Compound, Space group, Theory, Result
Pd15NiB8, Cm, r2SCAN, shear modulus 47 GPa; elastic modulus 131 GPa
ordered CdSe0.2S0.8, R3m, HSE06, calculated minimum vertical gap between the valence and conduction bands 1.71 eV
In8Cu7PbS16, I-4, r²SCANh, calculated density 4.84 g/cc; decomposition energy (negative if stable) 73 meV atom⁻¹
Sn3Y5, P63/mcm, r2SCAN, mean formation energy of a set of vacancies 1.83 eV